DFT results

vdW-DF-cx gives the (11-20) surface of PbSnSSe in R3m (8.4 Å film) a VBM depth below vacuum of 4.4 eV.